Computed values

formula  system  method  remark  result
amorphous InGaZnO$_4$ (a-InGaZnO$_4$)  O atom (bonded to 3 In and 1 Ga; 3.18 Å from the defect) at interstitial H (charge -1; as a hydroxyl; nearest metals Zn at 2.5 Å, Zn at 2.6 Å, In at 2.6 Å, In at 2.8 Å and Ga at 2.9 Å)  HSE06 on r²SCAN geometries  such values missed their lab check; a learned potential made the glass; metals trap two of the electrons, and in HSE06 such forms are almost never as stable as charge +1; includes a lasting rearrangement of the glass; the sign means little, as η is near 1  C_Q(¹⁷O) 2.24 MHz
amorphous In-Ga-O with In:Ga = 1:5  O atom (bonded to 3 Ga; 3.96 Å from the defect) at interstitial H (charge -1; as a hydroxyl; nearest metals Ga at 2.5 Å, In at 2.6 Å, Ga at 2.7 Å, Ga at 3.0 Å and Ga at 3.1 Å)  r²SCAN  such values missed their lab check; a learned potential made the glass; metals trap two of the electrons, and in HSE06 such forms are almost never as stable as charge +1  C_Q(¹⁷O) 6.79 MHz; electric field gradient asymmetry parameter 0.27